Calculated properties

## wurtzite-stannite copper zinc silicon selenide, Pb replacing Zn, sublattice concentration 1/4
DFT-PBEsol results
substitution energy E_sub: 1.03 eV

## LaBiAl2O6 (R3), neutral Bi-on-Al antisite (site 2 of 2), 40-atom cell
PBE0-1/3 results
theoretical largest energy gap near the Fermi level: 4.031 eV
theoretical E_gap (HOMO-LUMO): 4.031 eV

## NbMo3S3Se5 (Cm), neutral Mo vacancy (next to 2 S and 4 Se), 24-atom cell, from the pure elements
r²SCAN-L results
remark: doubtful: it includes the strain energy of another functional's geometry
ΔE_f: 5.03 eV

## In4Ga3P3As4 (No. 8), Sn replacing In (next to 3 As and 1 P), sublattice concentration 1/12
DFT (LDA) results
theoretical E_gap (HOMO-LUMO): 0.000 eV

## rhombohedral holmium oxyfluoride(0001), 6.3 Å thick
DFT-r2SCAN results
surface formation energy: 1.24 J/m^2

## Sc3ZnO (P63/m), N substituting for O, 1 in 6
SOGGA11 results
remark: doubtful: it includes the strain energy of another functional's geometry
substitution energy E_sub: 1.44 eV

## Zr4CoPt (No. 124)
DFT-PBEsol results
remark: without LO-TO splitting
highest Γ-point phonon frequency: 220 cm⁻¹

## ordered TaW0.5Mo0.5Se4 (No. 187)
rev-vdW-DF2 results
D(E) averaged from about 0.4 eV below to about 0.4 eV above E_F: 0.374 states/eV per atom